crystal  space group  functional  remark  formation energy [eV per atom]
CaCu5  P6/mmm  LDA+SOC  doubtful: it includes the strain energy of another functional's geometry  -0.11
Mo$_{2}$RhCu  P4mm  DFT-PBE  doubtful: it includes the strain energy of another functional's geometry  0.12
ordered Mg$_{0.5}$Zn$_{0.5}$Se  P3m1  revPBE  -  -0.95
HfCu2In  Fm-3m  PET-OMAD-S (machine-learned potential)  -  -0.20
Ca2ZnP2  I4/mmm  PBEsol+D3  -  -0.80
MoSiC$_{2}$  P-4m2  r²SCAN+SOC  doubtful: it includes the strain energy of another functional's geometry  0.20
sudburyite (PdSb)  P63/mmc  DFT-r2SCAN  -  -0.43
YPd$_{2}$In  Fm-3m  PET-OMAD-S (machine-learned potential)  -  -0.84
Sr$_{2}$N  R-3m  WC  doubtful: it includes the strain energy of another functional's geometry  -0.86
NbRuRhAl  P4mm  r²SCAN+rVV10  doubtful: it includes the strain energy of another functional's geometry  -0.68
ordered TaGe$_{0.5}$Si$_{1.5}$  P4mm  DFT-PBEsol  -  -0.44
NiCuAl$_{2}$  P-6m2  DFT (LDA)  -  -0.33
NiCu$_{3}$  P-6m2  DFT-PBEsol  -  0.01
Heusler LiPd$_{2}$Ge  -  DFT-PBE  -  -0.57
Hf$_{3}$MoN$_{4}$  P-6m2  DFT-PBEsol  -  -1.39
WTaNb$_{2}$C$_{4}$  P4/mmm  DFT-PBE  doubtful: it includes the strain energy of another functional's geometry  -0.40